First-principles data

RPBE on r2SCAN geometries gives one impact of a neutral 25 eV Ar atom on Cl-terminated Si0.5Ge0.5(100)-(2×1) (one Cl per dimer atom) (incident along the normal, aimed at a point 0.1 Å from the highest atom, which is Cl, on a line that passes 0.10 Å from Cl 2.0 Å above the top and 0.75 Å from Ge at the top, slab at 0 K) (remark: not checked against measurements; one trajectory, not a mean) a total-energy difference, final state (relaxed slab, departed species at rest) minus initial state (undisturbed slab, free projectile) of 5.72 eV.

optB88-vdW//rev-vdW-DF2 gives cyclo[C(CH(CH3)2)CH(O)CHC(CH2)CHCH]* + O* → cyclo[C(C(CH3)2)CH(O)CHC(CH2)CHCH]* + OH* on Ru(0001) (remark: the same calculation in rev-vdW-DF2 missed its lab check) an E_TS − E_IS, with the reactants adsorbed separately as the initial state of 1.65 eV.

B3LYP-D4/C-PCM with 12 explicit outer waters predicts that aqueous [Co(NH3)4(H2O)2]²⁺ (octahedral, quartet) has an average bond distance between cobalt and ammine nitrogen of 2.162 angstrom, an average cobalt–water bond length of 2.236 angstrom, a number of solute–H···OH₂ hydrogen bonds to the outer waters of 8 and a total number of HBs accepted from the outer solvating waters of 2.

HSE06 hybrid DFT predicts that Pd on Si's site in α-quartz SiO2 [P3221] (with the pure elements as reservoirs) (remark: a hybrid suits this metal reservoir poorly; not checked against measurements) has a defect formation enthalpy with the Fermi energy at midgap of 10.76 eV, a most stable charge state with the Fermi level at midgap of -1 e, a defect formation energy of the +1 charge state for E_F at the valence band edge of 11.09 eV, a defect formation energy of the 0 charge state for E_F at the valence band edge of 11.96 eV, a defect formation energy of the -1 charge state for E_F at the valence band edge of 14.67 eV and a defect formation energy of the -2 charge state for E_F at the valence band edge of 19.92 eV.

r2SCAN+rVV10 gives SiH3(NMe2) adsorbed on bare Ge(100), with buckled dimers (p(2×2)) (not dissociated, surface concentration 0.78E14 cm-2) a Bader charge on the adsorbate (net, positive for electron loss) of 0.06 e and a vacuum level shift upon adsorption of -0.83 eV.

PBEsol on r2SCAN+rVV10 geometries gives a Pca2_1 ZrO2 (100) slab in vacuum (6 cation layers) (polar axis along c, 2 NH3 adsorbed on each surface per 26 Å² cell) (remark: not checked against measurements) a surface formation energy (mean of both faces, relative to the crystal and free NH3 at 0 K) of 0.4 J m-2, an energy measured from the monoclinic (P21/c) bulk and a reservoir of free NH3 at 0 K of 162.0 meV per cation, a bulk energy of the parent phase with respect to monoclinic P21/c bulk of 52.3 meV per cation and an adsorption energy per NH3 relative to the bare film (negative if favorable) of -0.841 eV.

r2SCAN meta-GGA predicts that off-center N on the Si site in MoSi2 [I4/mmm] (remark: not checked against measurements) has a formation energy relative to the most stable N site in the extreme Mo-rich limit, where a native defect has zero formation energy of 0.00 eV, a formation energy relative to the most stable N site in the extreme Si-rich limit, where a native defect has zero formation energy of 4.10 eV and a formation energy above that of the most favorable N site, for chemical potentials at the middle of their allowed range of 0.00 eV.

HSE06 hybrid DFT predicts that a Ti-site vacancy in anatase TiO2 (energetically preferred configuration in each charge state) (remark: an unsure charge correction; a doubtful state; the supercell may bias an open shell's anisotropy; it may have changed its form; not checked against measurements) has an ε(0/-4) − E_VBM at ΔV/V = +1.5% (hydrostatic) of 1.895 eV and a defect level E(0/-4) − E_v, (001) biaxial strain of +2% of 1.734 eV.

optB88-vdW//rev-vdW-DF2 predicts that the reaction Mo(Cp)* → Mo* + (Cp)* on Mo(110) precovered with 10.7 O per nm² (supercell area of 1.12 nm²) (remark: the same calculation in rev-vdW-DF2 missed its lab check on clean surfaces' barriers; the layer has a lower arrangement that the search missed; the saddle has no imaginary mode on a rigid slab; the layer rearranges into a higher form than its reference, and a lower one may exist; DFT didn't follow the whole path; it binds differently on the clean surface) has a ΔE_TS relative to the clean surface (gas-phase reference for both) of 2.77 eV.

r2SCAN meta-GGA gives the Σ5 (210)[001] symmetric tilt grain boundary in fcc Cu (uniaxial strain along the GB normal at 0 K with no lateral strain, 30-site bicrystal supercell, shortest dimension 3.6 Å, 12 Å between GBs, E_cut = 450 eV, zero strain at the clean bicrystal length, positive in tension) (remark: not fully relaxed) a stress along the loading direction at 18% strain of 10.7 GPa.

ωB97M-V/SMD//B3LYP-D4 with 12 explicit outer waters and a learned potential's vibrations predicts that the aqueous conversion of [Hf(C2H3O2)(OH)(H2O)4]²⁺ (pentagonal bipyramidal, singlet, ligand bound by 2 carboxyl O) to [Hf(C2H3O2)(OH)(H2O)5]²⁺ (dodecahedral, singlet, ligand bound by 2 carboxyl O) (balanced by liquid water; ligand, in any protonation state: acetate) (remark: not checked against measurements; unsure by about 10 kJ/mol) has a standard free energy change ΔG° at 25 °C of 2.0 kJ mol⁻¹.

B2GP-PLYP-D3(BJ)//ωB97X-D3(BJ) gives the gas-phase dissociative ionization e⁻ + FeOF2 → FeF2 + O⁺ + 2 e⁻ (remark: not checked against measurements; the double hybrid and the other functionals disagree; spin-contaminated; an electronic state is unsure) a reaction threshold energy from thermochemistry at 0 K of 14.52 eV.

r2SCAN+rVV10//rev-vdW-DF2 predicts that Al(C2H5)3Cl* + CoCl* → Al(C2H5)2Cl* + Co(C2H5)Cl* on CoAl(110) (Al/Co termination) (remark: this method puts whole depositions too far uphill; the energy of spin polarization is rev-vdW-DF2's; the program warned about an electronic state; the slab's lower magnetic state isn't used) has a reaction energy for separately adsorbed reactants and products of -0.21 eV.

ωB97M-V with measured sublimation enthalpies and rev-vdW-DF2's formation energy of the solid predicts that the reaction 5 Al(CH3CH(CH2)CH3)3(g) + 2 Ni(CH2CHCH2)2(g) → Ni2Al3(s) + 2 Al(CH3CH(CH2)CH3)2(CH2CHCH2)(g) + 11 CH3C(CH2)CH3(g) + 2 CH3CCH(g) + 13/2 H2(g) (remark: this method missed its lab check) has a heat of reaction at 298 K (ΔH) of 4.40 eV.

RPBE on r2SCAN geometries gives Si on N's site in Ta2N [P-31m] (the lowest of the inequivalent sites, rich limits set by the pure elements or spontaneous vacancies, ignoring other compounds) (remark: not checked against measurements) a defect formation energy of dissolved Si, Ta-rich chemical potentials, bulk Si reference of 2.04 eV and a defect formation energy of dissolved Si, N-rich chemical potentials, bulk Si reference of 4.39 eV.

r2SCAN+rVV10 gives the etch step (*Si)3SiH + F(g) → (*Si)3Si• + HF(g) (F• taking H) on (111)-oriented silicon in which every top surface atom carries one H atom (cell area 1.15 nm²) (remark: its k-points omit Γ, so the gap may be too wide) a calculated gap between the highest occupied and lowest unoccupied levels of the thin slab before reaction, including surface states of 1.43 eV and a calculated E_LUMO − E_HOMO of the reacted thin slab (surface states counted, any gas product removed) of 1.11 eV.

r2SCAN+rVV10 predicts that the reaction NH2* + EtSH → SEt* + NH3 (EtSH = ethanethiol) on a-Si3N4 with 4.3 NH2/nm² and 4.3 NH/nm² (surface cell area 1.16 nm²) (remark: its edge-sharing tetrahedra may be unusually reactive; one patch of a glass that a learned potential made; the slab has a lower form) has an interatomic distance across the newly formed Si–S bond in the relaxed product of 2.15 angstrom.

r2SCAN + spin-orbit coupling predicts that TaRhTe4 [Pmn21] (r2SCAN structure, axes a < b < c) (remark: without dispersion, so weakly bound layers or chains may lie too far apart; its Fermi surface is small, so slight doping could change this greatly) has a v_F (Fermi-surface average) of 2.05 ×10⁵ m/s.

rev-vdW-DF2 with HSE06 band edges gives a Cu interstitial in rhombohedral MoS2 (μ_i = μ_i(pure element) for every species) (remark: a lower state may be missing; not checked against measurements) a defect formation enthalpy with the Fermi energy at midgap of 1.06 eV and a most stable charge state with the Fermi level at midgap of 1 e.

a collision-limit estimate on PBE0-D3(BJ) predicts that the gas-phase reaction WOCl4 → WCl4 + O (remark: not checked against measurements) has an upper-bound log10 k(p→∞) at 200 °C, with k in s⁻¹ of -44.8, an upper-bound log10 k(p→∞) at 300 °C, with k in s⁻¹ of -34.0 and an upper-bound log10 k(p→∞) at 400 °C, with k in s⁻¹ of -26.3.

r2SCAN meta-GGA gives an H at an O vacancy site in amorphous In Zn oxide with In and Zn in the atomic ratio 5:1 (charge 0, H coordinated by 2 In (1.89 Å, 1.92 Å), nearest-neighbour O of H at 2.37 Å) (remark: a learned potential made the glass) a Bader charge of the hydrogen atom of -0.44 e.

r2SCAN + spin-orbit coupling + Boltzmann transport with a constant relaxation time gives La11Ni4In9 [Cmmm] (r2SCAN-optimized geometry with lattice parameters c < a < b) (remark: the same calculation in r2SCAN missed its lab check on Hall coefficients for a constant mean free path; the mean Hall coefficient's sign depends on the scattering that is assumed; may not be converged; so anisotropic that a polycrystal's value can lie far from the mean) an ordinary Hall coefficient R_0 at 295 K in a weak field parallel to a (negative for electron-like carriers) of -7.64 ×10⁻¹⁰ m³/C, an ordinary Hall coefficient for B ∥ b and ω_cτ ≪ 1 at 295 K (R_H < 0 for electrons) of -6.75 ×10⁻¹⁰ m³/C, an ordinary weak-field Hall coefficient at 295 K with the field along the c axis (negative for electron-like carriers) of -16.2 ×10⁻¹⁰ m³/C and a direction-averaged ordinary low-field Hall coefficient R_H at 295 K (negative for electrons) of -10.2 ×10⁻¹⁰ m³/C.

PBEsol on HSE06 geometries predicts that interstitial Ti in monoclinic HfO2 [P21/c] (charge -1, spin 1/2, about C1 symmetry, nucleus: Ti with 6 O at 2.05 to 2.64 Å and 3 Hf at 2.51 to 2.79 Å, part of the defect and with the most spin) has a N↑ − N↓ in the atom's Voronoi cell of 0.450 electrons.

r2SCAN meta-GGA gives an O atom (neighbours Ga at 1.82 Å (which has 4 O), Zn at 1.94 Å (4 O), In at 2.07 Å (4 O); 3.28 Å from the defect) at an O vacancy (charge +1; the missing O was bonded to 2 In and 1 Ga; nearest metals Ga at 1.9 Å, In at 1.9 Å, In at 2.5 Å, Zn at 3.2 Å and In at 3.5 Å) in amorphous InGaZnO4 of low density (5.53 g/cm³) (remark: a learned potential made the glass; this form is never the stable one in HSE06) a l = 0 component of the spin population in the atom's PAW augmentation sphere of 0.004 electrons and a p component of the local spin magnetization in the PAW sphere of 0.045 electrons.